formula & case & theory & remark & pKa at 25 °C \\
\hline
aqueous-phase deprotonation reaction [Pt(C3H4N2)(H2O)3]²⁺ → [Pt(C3H4N2)(OH)(H2O)2]⁺ + H⁺ & ligand, in any protonation state: pyrazole & DLPNO-CCSD(T)/CBS//B3LYP-D4 plus ωB97M-V/SMD solvation with no outer waters and a literature proton hydration energy & the same calculation in ωB97M-V/SMD missed its lab check; the method's mean absolute error on like measurements is 4.4 log units & -2.1 \\
H⁺ release from aqueous [Mg(C2H7O7P2)(H2O)4]⁺ to form dissolved [Mg(C2H6O7P2)(H2O)4] & ligand, in any protonation state: 1-hydroxyethane-1,1-diphosphonate & r2SCAN-D4/SMD//B3LYP-D4 with no outer waters and a literature proton hydration energy & the same calculation in ωB97M-V/SMD missed its lab check; the method's mean absolute error on like measurements is 4.0 log units & -0.4 \\
aqueous-phase process [Ce(NO3)(H2O)8]³⁺ → [Ce(NO3)(OH)(H2O)6]²⁺ + H2O + H⁺ & ligand, in any protonation state: nitrate & PBE0-D3(BJ)/SMD//B3LYP-D4 with 12 explicit outer waters & the same calculation in ωB97M-V/SMD missed its lab check; the method's mean absolute error on like measurements is 2.2 log units & -6.3 \\
reaction [Zn(CH2N5)2(H2O)4] ⇌ [Zn(CH2N5)2(OH)(H2O)]⁻ + 2 H2O + H⁺ in aqueous solution & ligand, in any protonation state: 5-aminotetrazolate & r2SCAN-D4/SMD//B3LYP-D4 with 12 explicit outer waters & the same calculation in ωB97M-V/SMD missed its lab check; the method's mean absolute error on like measurements is 2.6 log units & 6.4 \\
formation of the [Sn(SO4)(OH)(H2O)2]⁻ anion by H⁺ release from aqueous [Sn(SO4)(H2O)3] & ligand, in any protonation state: sulfate & LC-ωPBE-D3(BJ)/SMD//B3LYP-D4 with no outer waters and a literature proton hydration energy & the same calculation in ωB97M-V/SMD missed its lab check; the method's mean absolute error on like measurements is 4.1 log units & 5.6 \\
acid ionization of [Cr(C2H8N2)(H2O)4]³⁺ in water to H⁺ and the conjugate base [Cr(C2H8N2)(OH)(H2O)3]²⁺ & ligand, in any protonation state: ethylenediamine & PBE0-D3(BJ)/SMD//B3LYP-D4 with no outer waters and a literature proton hydration energy & the same calculation in ωB97M-V/SMD missed its lab check; the method's mean absolute error on like measurements is 4.1 log units & -1.3 \\
acid dissociation [Sn(C2H6O7P2)(H2O)3] ⇌ [Sn(C2H6O7P2)(OH)(H2O)]⁻ + H2O + H⁺ in aqueous solution & ligand, in any protonation state: 1-hydroxyethane-1,1-diphosphonate & PBE0-D3(BJ)/SMD//B3LYP-D4 with no outer waters and a literature proton hydration energy & the same calculation in ωB97M-V/SMD missed its lab check; the method's mean absolute error on like measurements is 4.1 log units & 1.5 \\
equilibrium between [Ca(C3H3O4)(H2O)6]⁺ + H2O and [Ca(C3H2O4)(H2O)7] + H⁺ in water & ligand, in any protonation state: malonate & ωB97M-V/C-PCM//B3LYP-D4 with no outer waters and a literature proton hydration energy & the same calculation in ωB97M-V/SMD missed its lab check & 6.8 \\
[Y(H2PO4)(H2O)7]²⁺ + H2O ⇌ [Y(HPO4)(H2O)8]⁺ + H⁺ (aq) & ligand, in any protonation state: phosphate & ωB97M-V/C-PCM//B3LYP-D4 with no outer waters and a literature proton hydration energy & the same calculation in ωB97M-V/SMD missed its lab check & 1.5 \\
the aqueous equilibrium [Hg(NH2OH)(H2O)5]²⁺ ⇌ [Hg(NH2OH)(OH)(H2O)2]⁺ + 2 H2O + H⁺ & ligand, in any protonation state: hydroxylamine & PBE0-D3(BJ)/SMD//B3LYP-D4 with no outer waters and a literature proton hydration energy & the same calculation in ωB97M-V/SMD missed its lab check; the method's mean absolute error on like measurements is 4.1 log units & -2.1 \\
the aqueous equilibrium [Pt(C2H3O2)(H2O)3]⁺ ⇌ [Pt(C2H3O2)(OH)(H2O)2] + H⁺ & ligand, in any protonation state: acetate & ωB97M-V/C-PCM//B3LYP-D4 with no outer waters and a literature proton hydration energy & the same calculation in ωB97M-V/SMD missed its lab check & -0.7 \\
the aqueous equilibrium [Ba(C2H6O7P2)(H2O)7] ⇌ [Ba(C2H5O7P2)(H2O)6]⁻ + H2O + H⁺ & ligand, in any protonation state: 1-hydroxyethane-1,1-diphosphonate & r2SCAN-D4/SMD//B3LYP-D4 with no outer waters and a literature proton hydration energy & the same calculation in ωB97M-V/SMD missed its lab check; the method's mean absolute error on like measurements is 4.0 log units & 9.0 \\